Calculations on a S atom occupying a N lattice site (site 2 of 3) in HfZr3CN3 (space group R3m) (substituted fraction x = 1/12) with DFT (PBEsol) yield a density of states N(E) averaged over approximately EF ± 0.4 eV of 0.266 states/eV per atom.